orthorhombic B2 Co1 Nb2 in Immm by r2SCAN meta-GGA → imaginary part of the dielectric constant due to interband transitions at 3 eV 17, imaginary part of the dielectric constant due to interband transitions at 5 eV 12
Sc4ZrNi5 in P4/mmm by r2SCAN meta-GGA → imaginary part of the dielectric constant due to interband transitions at 0.5 eV 29, imaginary part of the dielectric constant due to interband transitions at 0.75 eV 17, imaginary part of the dielectric constant due to interband transitions at 1 eV 16, imaginary part of the dielectric constant due to interband transitions at 1.25 eV 11, imaginary part of the dielectric constant due to interband transitions at 1.5 eV 7.5, imaginary part of the dielectric constant due to interband transitions at 2 eV 8.4
Sr3Zn3Si in C2/m by r2SCAN meta-GGA → imaginary part of the dielectric constant due to interband transitions at 0.5 eV 37, imaginary part of the dielectric constant due to interband transitions at 0.75 eV 27, imaginary part of the dielectric constant due to interband transitions at 1 eV 28, imaginary part of the dielectric constant due to interband transitions at 1.25 eV 21, imaginary part of the dielectric constant due to interband transitions at 1.5 eV 16, imaginary part of the dielectric constant due to interband transitions at 2 eV 12
hexagonal Ag3 Ge2 Sc3 Si1 in P6̄2m by r2SCAN meta-GGA → imaginary part of the dielectric constant due to interband transitions at 3 eV 17, imaginary part of the dielectric constant due to interband transitions at 5 eV 8.8
Heusler ErAg₂In by r2SCAN meta-GGA → imaginary part of the dielectric constant due to interband transitions at 3 eV 11, imaginary part of the dielectric constant due to interband transitions at 5 eV 6.9
hexagonal Al3 C3 U1 in P6₃/mmc by r2SCAN meta-GGA → imaginary part of the dielectric constant due to interband transitions at 3 eV 7.0, imaginary part of the dielectric constant due to interband transitions at 5 eV 8.0
B20 rhodium monosilicide in P2₁3 by r2SCAN meta-GGA → imaginary part of the dielectric constant due to interband transitions at 0.5 eV 3.8, imaginary part of the dielectric constant due to interband transitions at 0.75 eV 18, imaginary part of the dielectric constant due to interband transitions at 1 eV 43, imaginary part of the dielectric constant due to interband transitions at 1.25 eV 39, imaginary part of the dielectric constant due to interband transitions at 1.5 eV 16, imaginary part of the dielectric constant due to interband transitions at 2 eV 9.4
monoclinic Hg4 In3 Li4 in P2/m by r2SCAN meta-GGA → imaginary part of the dielectric constant due to interband transitions at 3 eV 7.4, imaginary part of the dielectric constant due to interband transitions at 5 eV 1.9
orthorhombic Ir6 Sc1 Ti5 in Immm by r2SCAN meta-GGA → imaginary part of the dielectric constant due to interband transitions at 0.5 eV 20, imaginary part of the dielectric constant due to interband transitions at 0.75 eV 20, imaginary part of the dielectric constant due to interband transitions at 1 eV 23, imaginary part of the dielectric constant due to interband transitions at 1.25 eV 25, imaginary part of the dielectric constant due to interband transitions at 1.5 eV 25, imaginary part of the dielectric constant due to interband transitions at 2 eV 32
tetragonal Bi1 Ge1 Pd5 in P4/mmm by r2SCAN meta-GGA → imaginary part of the dielectric constant due to interband transitions at 0.5 eV 67, imaginary part of the dielectric constant due to interband transitions at 0.75 eV 47, imaginary part of the dielectric constant due to interband transitions at 1 eV 38, imaginary part of the dielectric constant due to interband transitions at 1.25 eV 33, imaginary part of the dielectric constant due to interband transitions at 1.5 eV 33, imaginary part of the dielectric constant due to interband transitions at 2 eV 20
tetragonal Ag3 Ba2 Ge4 In1 in P4̄m2 by r2SCAN meta-GGA → imaginary part of the dielectric constant due to interband transitions at 0.5 eV 65, imaginary part of the dielectric constant due to interband transitions at 0.75 eV 28, imaginary part of the dielectric constant due to interband transitions at 1 eV 18, imaginary part of the dielectric constant due to interband transitions at 1.25 eV 13, imaginary part of the dielectric constant due to interband transitions at 1.5 eV 13, imaginary part of the dielectric constant due to interband transitions at 2 eV 15
orthorhombic Ge4 Y5 in Cmce by r2SCAN meta-GGA → imaginary part of the dielectric constant due to interband transitions at 0.5 eV 21, imaginary part of the dielectric constant due to interband transitions at 0.75 eV 23, imaginary part of the dielectric constant due to interband transitions at 1 eV 26, imaginary part of the dielectric constant due to interband transitions at 1.25 eV 22, imaginary part of the dielectric constant due to interband transitions at 1.5 eV 18, imaginary part of the dielectric constant due to interband transitions at 2 eV 14